Calculated properties

Within r²SCAN, CaSr$_4$Se$_3$S$_2$ in Cm, #8 (remark: doubtful) is found to have an average electron effective mass of 0.41 mₑ.